Calculated properties

| formula | symmetry | case | method | remark | result |
|---|---|---|---|---|---|
| Ni(CH₂CHCH₂)₂/CH₃CH₂OH thermal ALD process for Ni on Ni(111) | - | doses: 10 Pa for 2 s then 100 Pa for 10 s, with 5 s purges | a mean-field microkinetic model on r2SCAN+rVV10//rev-vdW-DF2 (worse than guessing on published processes) | this model missed its lab check; the model has no sink for the precursor's carbon, so any that stays limits growth; no growth of Ni, with solid C favoured; that may be false, as this functional puts deposition too far uphill | net Ni growth per cycle at 100 °C 0.00 atoms/nm²; net Ni growth per cycle at 200 °C 0.0063 atoms/nm²; net Ni growth per cycle at 300 °C 0.12 atoms/nm² |
| atomic C on mixed-terminated (Al/Co) CoAl(110) precovered with 14.3 Al/nm² | - | 0.91 nm² cell | rev-vdW-DF2 | the surface itself rearranges | d(C_ads–Al_surf), shortest 1.89 Å |
| c-C(CHCH)CH(O)CHCHCH/Rh(100) | - | - | rev-vdW-DF2 | - | d(C_ads–Rh_surf), shortest 2.03 Å; d(O_ads–Rh_surf), shortest 2.04 Å; longest C–C bond in the adsorbed species 1.52 Å; carbon–oxygen bond length in the adsorbate 1.43 Å |
| 4H-SiC | P63mc | O on C's site next to a vacancy of C, on the hexagonal site of C and the quasi-cubic site of C, net spin 0 μB at charge 0 and 1 μB at charge -1, in a metastable form at charge 0 | r²SCAN | such barriers missed their lab check, and real ones can be far lower | height of the crossing point above the initial-state minimum in the configuration coordinate diagram, electron capture at q = 0 0.04 eV; Marcus barrier for electron capture in charge state 0 0.04 eV |
| monoclinic Ga₂O₃ | - | defect pair of gallium-site titanium and gallium-site lithium, charge 0, spin 1/2, on the Ga site with 4 O at a mean 1.84 Å and the Ga site with 6 O at a mean 2.00 Å, about C1 symmetry, nucleus: Ti with 6 O at 1.75 to 2.21 Å, part of the defect, 4.52 Å from the atom with the most spin | HSE06 | transition-metal guests' couplings missed their lab check | ⁴⁷Ti isotropic hyperfine coupling constant -0.12 MHz; ⁴⁷Ti anisotropic hyperfine coupling b (A∥ = a + 2b) -0.05 MHz |
| bare Ir(111) | - | F atom (in F5W; bonded to W; F-W 1.83 Å; one of 2 alike) of the adsorbed product of the step WF6 → WF5* + F*, coverage 0.98 per nm² | r2SCAN on r2SCAN+rVV10 geometries | the product may have lower forms | Q_Bader of F (ground state) -0.58 e; F Bader charge (core-hole state, incl. hole charge) 0.03 e; increase in the adsorbate's Bader electron population with the core hole (an overestimate of the charge transfer) 0.73 |
| NiClI + HI → NiI₂ + HCl (gas-phase protonolysis) | - | - | ωB97X-D3(BJ) | - | length of the reacting Ni–Cl bond in the first reactant 2.07 Å; first-reactant Mayer bond order for the Ni–Cl bond that undergoes reaction 1.13; Hirshfeld charge of Ni in the first reactant 0.34 e; r(H-I) for the reacting bond of reactant 2 1.61 Å; Mayer bond index for the H-I bond that reacts in the second reactant 0.99 |
| zircon (ZrSiO₄) | - | defect pair of the silicon vacancy and silicon-site phosphorus, charge 0, spin 1/2, about Cs symmetry, nucleus: Si with 4 O at 1.62 to 1.64 Å, 4.32 Å from the atom with the most spin, mean of 2 alike | HSE06 | - | ∫(ρ↑ − ρ↓) dV over the atom's Voronoi cell 0.000 electrons |
| diamond cubic Si | - | defect pair of a substitutional tin atom and a substitutional gold atom, in its lowest form at each charge | r²SCAN | the spin is unsure | (0/-) thermodynamic transition level above the valence band edge 0.60 eV; pressure coefficient of the (0/-1) charge transition level with respect to the valence band edge -2 meV/GPa; d[E_C − ε(0/-1)]/dP -16 meV/GPa |
| C-substituted InN (P63mc, In-site dopant fraction 2.78%, dopant density 8.9×10²⁰ cm⁻³) | - | periodic array of neutral dopants, at the undoped r2SCAN lattice, site symmetry m, no spin-orbit coupling | r²SCAN | not checked against measurements | rigid-band E_F − E_CBM of the pure host at equal electron concentration 1.582 eV; DOS(E_F) of the pristine host under equivalent rigid-band electron doping 1.7e+21 per eV per cm³ |
| non-crystalline In-Zn oxide of metal composition In:Zn = 5:1 | - | In atom (bonded to 5 O; 2.58 Å from the defect) at interstitial H (charge +1; as a hydroxyl; nearest metals In at 2.6 Å, In at 2.8 Å, In at 2.9 Å, In at 2.9 Å and In at 3.1 Å) | HSE06 on r2SCAN geometries | such values missed their lab check, which had only other elements; a learned potential made the glass | indium-115 quadrupolar coupling C_Q 379 MHz |
| non-crystalline In-Ga oxide of metal composition In:Ga = 1:5 | - | In atom (bonded to 5 O at 2.06 to 2.33 Å), defect-free, quenched sample 7 | r2SCAN with semicore states | such values missed their lab check, which had only other elements; a learned potential made the glass | indium-115 quadrupolar coupling C_Q 222 MHz |
| diffusion of the interstitial H along the (101)[010] symmetric tilt grain boundary in θ-CuAl2 | - | - | RPBE | not checked against measurements; a lower structure of the clean boundary exists | energy of the defect at the boundary minus that of the same defect in bulk CuAl₂ -0.06 eV |
| polar orthorhombic Hf₀.₅Zr₀.₅O₂ (space group Pca2_1) with 3.12% of the cations replaced by Si and 3.12% by Ce | - | stress-free, one quasi-random Hf15Zr15SiCeO64 cell, lowest unconstrained path found for polarization reversal in 32 formula units | HSE06 on r2SCAN+rVV10 geometries | not checked against measurements | energy barrier for polarization reversal 10.3 meV per formula unit |
| bare MgO(100) surface | - | N atom (in a molecule with no bond to the surface; bonded to 2 C and Hf; one of 3 alike) of intact adsorbed HfCp(NMe2)3, coverage 0.71 per nm² | PBEsol ΔSCF on r2SCAN+rVV10 geometries | its lab check passed, but had no case like this | binding energy E_b of the nitrogen 1s level with respect to the vacuum level of the surface without adsorbates (calibrated to one measured line) 403.09 eV |
| the reaction SiH3N(CH3)2* → N(CH3)2* + SiH3* on Si-terminated C54-TiSi2(111) precovered with 5.9 I per nm² | - | 1.36 nm² cell | optB88-vdW//rev-vdW-DF2 | the same calculation in rev-vdW-DF2 missed its lab check on clean surfaces' barriers; an adsorbed state may be short-lived; the layer has a lower arrangement that the search missed; the surface itself rearranges | E_a from the adsorbed reactant 0.80 eV |